Calculated properties

crystal & space group & observed & theory & result \\
\hline
LaMn₆Ge₄P₂ & Cmcm & - & PBE & maximum local spin moment 2.160 μB \\
nickel diarsenide (NiAs₂) & C2/c & NiAs2 (phase not stated): density = 7.1 g/cm³ & LDA & cell parameter a 6.538 angstrom; b 5.871 angstrom; lattice parameter c 5.881 angstrom; mass per unit volume 6.952 g cm⁻³; nearest-neighbor distance averaged over all atoms 2.263 angstrom; β angle of the conventional unit cell 118.0 ° \\